Calculated properties

With r2SCAN+U shifted to the HSE06 gap, we obtain for FrV(SO4)2 (space group P-3) a long-wavelength refractive index of 1.65, an ε∞ of 2.72, a real refractive index (589 nm) of 1.67, a birefringence in the long-wavelength limit of 0.008, a birefringence Δn at 589 nm of 0.011 and a νd of 41.
Calculations on tetragonal F12 P2 Sr1 (space group P-4m2) with r2SCAN+rVV10 shifted to the HSE06 gap yield a long-wavelength refractive index of 1.36, an ε∞ of 1.86, a real refractive index (589 nm) of 1.37, a birefringence in the long-wavelength limit of 0.002, a birefringence Δn at 589 nm of 0.002 and a νd of 140.
With r2SCAN+U shifted to the HSE06 gap, we obtain for Na3Mg2CoO6 (space group C2/m) a long-wavelength refractive index of 2.33, an ε∞ of 5.43, a real refractive index (589 nm) of 2.90, a birefringence in the long-wavelength limit of 0.300, a birefringence Δn at 589 nm of 0.735 and an optical absorption edge at 1 μm⁻¹ (direct transitions only) of 2.17 eV.
Calculations on orthorhombic Cs4 Mg2 Pb1 Sn1 (space group Amm2) with r2SCAN shifted to the HSE06 gap + SOC yield a long-wavelength refractive index of 3.30, an ε∞ of 10.9, a real refractive index (589 nm) of 2.65, a birefringence in the long-wavelength limit of 0.619, a birefringence Δn at 589 nm of 0.415 and an optical absorption edge at 1 μm⁻¹ (direct transitions only) of 0.77 eV.
Calculations on LiRa2IO6 (space group Fm-3m) with r2SCAN shifted to the HSE06 gap yield a long-wavelength refractive index of 1.89, an ε∞ of 3.55, a real refractive index (589 nm) of 1.91, a νd of 45, an optical absorption edge at 1 μm⁻¹ (direct transitions only) of 4.59 eV and a calculated offset of the absorption onset above the band gap of 0.59 eV.
With r2SCAN+rVV10 shifted to the HSE06 gap, we obtain for monoclinic C4H8ClN (space group P21/c) a long-wavelength refractive index of 1.61, an ε∞ of 2.61, a real refractive index (589 nm) of 1.63, a birefringence in the long-wavelength limit of 0.194, a birefringence Δn at 589 nm of 0.209 and a νd of 46.
With r2SCAN+rVV10 shifted to the HSE06 gap, we obtain for trigonal Br6 Ca1 Ho1 Na1 (space group P-31c) a long-wavelength refractive index of 1.79, an ε∞ of 3.22, a real refractive index (589 nm) of 1.83, a birefringence in the long-wavelength limit of 0.015, a birefringence Δn at 589 nm of 0.016 and a νd of 32.
Calculations on tetragonal Cl1 H1 Sr1 (space group P4/nmm) with r2SCAN shifted to the HSE06 gap yield a long-wavelength refractive index of 1.81, an ε∞ of 3.29, a real refractive index (589 nm) of 1.85, a birefringence in the long-wavelength limit of 0.000, a birefringence Δn at 589 nm of 0.002 and a νd of 35.
With r2SCAN shifted to the HSE06 gap, we obtain for monoclinic Ca1 F5 Ru1 (space group C2/c) a long-wavelength refractive index of 1.57, an ε∞ of 2.46, a real refractive index (589 nm) of 1.59, a birefringence in the long-wavelength limit of 0.039, a birefringence Δn at 589 nm of 0.060 and an optical absorption edge at 1 μm⁻¹ (direct transitions only) of 2.69 eV.
Calculations on trigonal La1 Np1 O6 Sr1 (space group P-31c) with r2SCAN shifted to the HSE06 gap yield a long-wavelength refractive index of 2.06, an ε∞ of 4.25, a real refractive index (589 nm) of 2.13, a birefringence in the long-wavelength limit of 0.094, a birefringence Δn at 589 nm of 0.100 and a νd of 18.
With r2SCAN+U+rVV10 shifted to the HSE06 gap, we obtain for triclinic Br12 C1 Ti6 (space group P-1) a long-wavelength refractive index of 2.45, an ε∞ of 6.00, a real refractive index (589 nm) of 2.90, a birefringence in the long-wavelength limit of 0.159, a birefringence Δn at 589 nm of 0.469 and an optical absorption edge at 1 μm⁻¹ (direct transitions only) of 1.75 eV.
Calculations on Pb3P2S8 (space group P213) with r2SCAN+rVV10 shifted to the HSE06 gap yield a long-wavelength refractive index of 2.59, an ε∞ of 6.68, a real refractive index (589 nm) of 2.77, a νd of 11, an optical absorption edge at 1 μm⁻¹ (direct transitions only) of 3.13 eV and a calculated offset of the absorption onset above the band gap of 0.12 eV.
Calculations on cubic Al5 S12 Y3 (space group Ia-3d) with r2SCAN shifted to the HSE06 gap yield a long-wavelength refractive index of 2.38, an ε∞ of 5.65, a real refractive index (589 nm) of 2.48, a νd of 18, an optical absorption edge at 1 μm⁻¹ (direct transitions only) of 3.50 eV and a calculated offset of the absorption onset above the band gap of 0.42 eV.
Calculations on orthorhombic Cu1 O4 Pb3 (space group Cmcm) with r2SCAN+rVV10 shifted to the HSE06 gap yield a long-wavelength refractive index of 2.23, an ε∞ of 4.96, a real refractive index (589 nm) of 2.42, a birefringence in the long-wavelength limit of 0.309, a birefringence Δn at 589 nm of 0.586 and an optical absorption edge at 1 μm⁻¹ (direct transitions only) of 2.67 eV.
Calculations on monoclinic Cl8 Ga1 Pa1 Tl2 (space group P2/m) with r2SCAN+rVV10 shifted to the HSE06 gap yield a long-wavelength refractive index of 1.94, an ε∞ of 3.75, a real refractive index (589 nm) of 2.11, a birefringence in the long-wavelength limit of 0.173, a birefringence Δn at 589 nm of 0.263 and an optical absorption edge at 1 μm⁻¹ (direct transitions only) of 2.30 eV.
Experimentally, Bi1 F1 O1 (zavaritskite, P4/nmm) has a refractive index of 2.213 (at 589 nm). With r2SCAN shifted to the HSE06 gap + SOC, we obtain for orthorhombic Bi1 F1 O1 (space group Pnma) a long-wavelength refractive index of 2.21, an ε∞ of 4.88, a real refractive index (589 nm) of 2.29, a birefringence in the long-wavelength limit of 0.128, a birefringence Δn at 589 nm of 0.138 and a νd of 22.
With r2SCAN shifted to the HSE06 gap, we obtain for trigonal Ag1 Al1 F6 Mg1 (space group P-31c) a long-wavelength refractive index of 1.42, an ε∞ of 2.03, a real refractive index (589 nm) of 1.43, a birefringence in the long-wavelength limit of 0.003, a birefringence Δn at 589 nm of 0.003 and a νd of 94.
Calculations on monoclinic C7H11NO4 (space group P21) with r2SCAN+rVV10 shifted to the HSE06 gap yield a long-wavelength refractive index of 1.63, an ε∞ of 2.65, a real refractive index (589 nm) of 1.64, a birefringence in the long-wavelength limit of 0.118, a birefringence Δn at 589 nm of 0.125 and a νd of 61.
Calculations on monoclinic Cr2 Na3 Sc1 Te6 (space group C2/m) with r2SCAN+rVV10 shifted to the HSE06 gap yield a long-wavelength refractive index of 3.10, an ε∞ of 9.60, a real refractive index (589 nm) of 3.46, a birefringence in the long-wavelength limit of 0.464, a birefringence Δn at 589 nm of 0.585 and an optical absorption edge at 1 μm⁻¹ (direct transitions only) of 1.44 eV.
With r2SCAN shifted to the HSE06 gap, we obtain for orthorhombic Ag1 F11 Zr2 (space group Ibam) a long-wavelength refractive index of 1.65, an ε∞ of 2.71, a real refractive index (589 nm) of 1.70, a birefringence in the long-wavelength limit of 0.260, a birefringence Δn at 589 nm of 0.315 and a νd of 14.
Calculations on orthorhombic H1 I1 Li1 (space group Immm) with r2SCAN+rVV10 shifted to the HSE06 gap yield a long-wavelength refractive index of 1.71, an ε∞ of 2.92, a real refractive index (589 nm) of 1.74, a birefringence in the long-wavelength limit of 0.026, a birefringence Δn at 589 nm of 0.027 and a νd of 30.
With r2SCAN+U shifted to the HSE06 gap, we obtain for Mg3VO4 (space group Pm-3m) a long-wavelength refractive index of 1.85, an ε∞ of 3.41, a real refractive index (589 nm) of 1.88, a νd of 38, an optical absorption edge at 1 μm⁻¹ (direct transitions only) of 4.51 eV and a calculated offset of the absorption onset above the band gap of 1.67 eV.
With r2SCAN+rVV10 shifted to the HSE06 gap, we obtain for rhombohedral Cl3 Ge1 Li1 (space group R3m) a long-wavelength refractive index of 1.81, an ε∞ of 3.28, a real refractive index (589 nm) of 1.85, a birefringence in the long-wavelength limit of 0.031, a birefringence Δn at 589 nm of 0.038 and a νd of 28.
Calculations on monoclinic In1 La1 Se4 Sr2 (space group P2/m) with r2SCAN+rVV10 shifted to the HSE06 gap yield a long-wavelength refractive index of 2.58, an ε∞ of 6.66, a real refractive index (589 nm) of 3.00, a birefringence in the long-wavelength limit of 0.137, a birefringence Δn at 589 nm of 0.502 and an optical absorption edge at 1 μm⁻¹ (direct transitions only) of 2.00 eV.